YPdSn (P-62m)
functional: r2SCAN meta-GGA
remark: metallic, and in good metals electrons carry most of the heat
electronic thermal conductivity by Wiedemann Franz at 300 K: 25 W/(m K)
bulk over shear modulus: 2.52
longitudinal sound speed: 4.35 km/s
transverse sound speed: 2.22 km/s
mean sound speed: 2.49 km/s
Debye temperature: 264 K
minimum lattice thermal conductivity: 0.62 W/(m K)

YAg4Al8 (I4/mmm)
functional: r2SCAN meta-GGA
reflectance (450 nm): 68 %
reflectance (550 nm): 66 %
reflectance (633 nm): 64 %
reflectance (650 nm): 64 %

Ta2PdSe6 (C2/m)
functional: r2SCAN+rVV10
states at the Fermi level per eV per atom of its element (Pd 4d): 0.049
states at the Fermi level per eV per atom of its element (Ta 5d): 0.41
states at the Fermi level per eV per atom of its element (Se 4p): 0.045

BaIrPdGa2 (P4/nmm)
functional: r2SCAN meta-GGA
states at Fermi level with spin-orbit coupling: 0.54 per eV per atom